Computed values

We ran r2SCAN+rVV10 on amorphous Hf71Al22Ti7 oxide (remark: a learned potential made the glass; this method failed its lab check; its conductivities tend to be low) and found that its κAF at 600 K is 1.03 W m⁻¹ K⁻¹. When amorphous HfAlLaON (35.2 at.% Hf, 2 at.% Al, 2 at.% La, 30.5 at.% O and 30.5 at.% N) is calculated with r2SCAN+rVV10 (remark: a learned potential made the glass; this method failed its lab check; its conductivities tend to be low), the κAF at 600 K is 0.949 W m⁻¹ K⁻¹. When amorphous Sb–Te–S (59 at.% Sb, 12 at.% Te and 29 at.% S) is calculated with r2SCAN+rVV10 (remark: a learned potential made the glass; this method failed its lab check; its conductivities tend to be low), the κAF at 600 K is 0.163 W m⁻¹ K⁻¹. When amorphous aluminum hafnium oxide (Hf/(Al+Hf) = 0.33) is calculated with r2SCAN+rVV10 (remark: a learned potential made the glass; this method failed its lab check; its conductivities tend to be low), the κAF at 100 K is 0.382 W m⁻¹ K⁻¹, the κAF at 150 K is 0.591 W m⁻¹ K⁻¹, the κAF at 200 K is 0.760 W m⁻¹ K⁻¹, the κAF at 250 K is 0.889 W m⁻¹ K⁻¹, the κAF at 400 K is 1.11 W m⁻¹ K⁻¹ and the κAF at 500 K is 1.18 W m⁻¹ K⁻¹. When amorphous indium aluminum oxide (In₀.₆₆Al₀.₃₄O₁.₅) is calculated with r2SCAN+rVV10 (remark: a learned potential made the glass; this method failed its lab check; its conductivities tend to be low), the κAF at 100 K is 0.406 W m⁻¹ K⁻¹, the κAF at 150 K is 0.548 W m⁻¹ K⁻¹, the κAF at 200 K is 0.650 W m⁻¹ K⁻¹, the κAF at 250 K is 0.723 W m⁻¹ K⁻¹, the κAF at 400 K is 0.839 W m⁻¹ K⁻¹ and the κAF at 500 K is 0.875 W m⁻¹ K⁻¹. We ran r2SCAN+rVV10 on amorphous Ge–Sb–Se (35 at.% Ge, 21 at.% Sb and 44 at.% Se) (remark: a learned potential made the glass; this method failed its lab check; its conductivities tend to be low) and found that its κAF at 600 K is 0.178 W m⁻¹ K⁻¹. We ran r2SCAN+rVV10 on amorphous As–Se–S (26 at.% As, 69 at.% Se and 5 at.% S) (remark: a learned potential made the glass; this method failed its lab check; its conductivities tend to be low) and found that its κAF at 600 K is 0.144 W m⁻¹ K⁻¹. When amorphous Zn-doped SnO₂ (21 cation % Zn) is calculated with r2SCAN+rVV10 (remark: a learned potential made the glass; this method failed its lab check; its conductivities tend to be low), the κAF at 100 K is 0.432 W m⁻¹ K⁻¹, the κAF at 150 K is 0.575 W m⁻¹ K⁻¹, the κAF at 200 K is 0.675 W m⁻¹ K⁻¹, the κAF at 250 K is 0.745 W m⁻¹ K⁻¹, the κAF at 400 K is 0.855 W m⁻¹ K⁻¹ and the κAF at 500 K is 0.888 W m⁻¹ K⁻¹. When amorphous Si₀.₃₂₃B₀.₄₅₂C₀.₂₂₆:H (7 at.% H, ρ = 2.500 g/cm³) is calculated with r2SCAN+rVV10 (remark: a learned potential made the glass; this method failed its lab check; its conductivities tend to be low), the κAF at 100 K is 0.441 W m⁻¹ K⁻¹, the κAF at 150 K is 0.685 W m⁻¹ K⁻¹, the κAF at 200 K is 0.861 W m⁻¹ K⁻¹, the κAF at 250 K is 0.983 W m⁻¹ K⁻¹, the κAF at 400 K is 1.18 W m⁻¹ K⁻¹ and the κAF at 500 K is 1.23 W m⁻¹ K⁻¹. We ran r2SCAN+rVV10 on amorphous Sb–Te–Se (15 at.% Sb, 10 at.% Te and 75 at.% Se) (remark: a learned potential made the glass; this method failed its lab check; its conductivities tend to be low) and found that its κAF at 100 K is 0.134 W m⁻¹ K⁻¹, its κAF at 150 K is 0.140 W m⁻¹ K⁻¹, its κAF at 200 K is 0.142 W m⁻¹ K⁻¹, its κAF at 250 K is 0.143 W m⁻¹ K⁻¹, its κAF at 400 K is 0.145 W m⁻¹ K⁻¹ and its κAF at 500 K is 0.145 W m⁻¹ K⁻¹. We ran r2SCAN+rVV10 on amorphous Si₀.₂₂₄C₀.₆₄₅N₀.₁₃₂:H (24 at.% H, ρ = 1.893 g/cm³) (remark: a learned potential made the glass; this method failed its lab check; its conductivities tend to be low) and found that its κAF at 600 K is 1.02 W m⁻¹ K⁻¹. We ran r2SCAN+rVV10 on amorphous B₀.₃₄₂C₀.₆₅₈:H (27 at.% H, ρ = 2.213 g/cm³) (remark: a learned potential made the glass; the glass is under strong stress; this method failed its lab check; its conductivities tend to be low) and found that its κAF at 100 K is 0.419 W m⁻¹ K⁻¹, its κAF at 150 K is 0.722 W m⁻¹ K⁻¹, its κAF at 200 K is 0.997 W m⁻¹ K⁻¹, its κAF at 250 K is 1.23 W m⁻¹ K⁻¹, its κAF at 400 K is 1.70 W m⁻¹ K⁻¹ and its κAF at 500 K is 1.88 W m⁻¹ K⁻¹. When amorphous Ge–Sb–Te (34 at.% Ge, 19 at.% Sb and 47 at.% Te) is calculated with r2SCAN+rVV10 (remark: a learned potential made the glass; this method failed its lab check; its conductivities tend to be low), the κAF at 600 K is 0.160 W m⁻¹ K⁻¹. When amorphous zirconium barium oxide (Ba/(Zr+Ba) = 0.25) is calculated with r2SCAN+rVV10 (remark: a learned potential made the glass; this method failed its lab check; its conductivities tend to be low), the κAF at 600 K is 0.878 W m⁻¹ K⁻¹. We ran r2SCAN+rVV10 on amorphous Si₀.₅₀₇B₀.₄₉₃:H (25 at.% H, ρ = 2.259 g/cm³) (remark: a learned potential made the glass; this method failed its lab check; its conductivities tend to be low) and found that its κAF at 600 K is 0.673 W m⁻¹ K⁻¹. When amorphous Ge50Ga16S34 is calculated with r2SCAN+rVV10 (remark: a learned potential made the glass; this method failed its lab check; its conductivities tend to be low), the κAF at 100 K is 0.259 W m⁻¹ K⁻¹, the κAF at 150 K is 0.291 W m⁻¹ K⁻¹, the κAF at 200 K is 0.306 W m⁻¹ K⁻¹, the κAF at 250 K is 0.314 W m⁻¹ K⁻¹, the κAF at 400 K is 0.324 W m⁻¹ K⁻¹ and the κAF at 500 K is 0.326 W m⁻¹ K⁻¹.